According to r2SCAN+D4 with the gap of HSE06, with independent particles, Th$_2$PN$_2$H [Cmcm] has an imaginary part of the film's refractive index at 193 nm of 1.91 and a film refractive index at 193 nm of 2.02.
According to r2SCAN with the gap of HSE06, with independent particles, SrZnOTe [R3m] has an imaginary part of the film's refractive index at 193 nm of 1.73 and a film refractive index at 193 nm of 2.60.
At the r2SCAN, with independent particles level, Heusler Ru$_2$TaAl [Fm-3m] shows an imaginary part of the film's refractive index at 193 nm of 2.77, a film refractive index at 193 nm of 1.53 and a thickness for OD 3 at 193 nm of 39 nm.
According to r2SCAN with the gap of HSE06, with independent particles, Cd$_2$ZnI$_6$ [Ccce] has an imaginary part of the film's refractive index at 193 nm of 0.69 and a film refractive index at 193 nm of 2.26.
At the r2SCAN, with independent particles level, NbIr$_2$B$_2$ [Imm2] shows an imaginary part of the film's refractive index at 193 nm of 2.15, a film refractive index at 193 nm of 2.18 and a thickness for OD 3 at 193 nm of 49 nm.
According to r2SCAN+U with the gap of HSE06, with independent particles, Nd$_2$CuO$_4$ [Cmce] has an imaginary part of the film's refractive index at 193 nm of 0.17 and a film refractive index at 193 nm of 2.45.
According to r2SCAN, with independent particles, W$_2$IrB$_2$ [Pnnm] has an imaginary part of the film's refractive index at 193 nm of 2.45, a film refractive index at 193 nm of 2.11 and a thickness for OD 3 at 193 nm of 43 nm.
At the r2SCAN, with independent particles level, Ta$_2$WMoN$_2$ [P4mm] shows an imaginary part of the film's refractive index at 193 nm of 2.74, a film refractive index at 193 nm of 2.13 and a thickness for OD 3 at 193 nm of 38 nm.
At the r2SCAN, with independent particles level, LuHfCN [P4/mmm] shows an imaginary part of the film's refractive index at 193 nm of 1.41 and a film refractive index at 193 nm of 2.16.
At the r2SCAN+rVV10 with the gap of HSE06, with independent particles level, La$_{16}$As$_2$O$_{16}$Te$_3$Se$_2$ [C2/m] shows an imaginary part of the film's refractive index at 193 nm of 1.20 and a film refractive index at 193 nm of 2.52.
At the r2SCAN with the gap of HSE06, with independent particles level, Ga$_{11}$Ti$_2$V$_{11}$O$_{48}$ [P1] shows an imaginary part of the film's refractive index at 193 nm of 1.19.
According to r2SCAN+rVV10, with independent particles, Ir2GaGe [Pmn21] has an imaginary part of the film's refractive index at 193 nm of 2.10, a film refractive index at 193 nm of 2.27 and a thickness for OD 3 at 193 nm of 50 nm.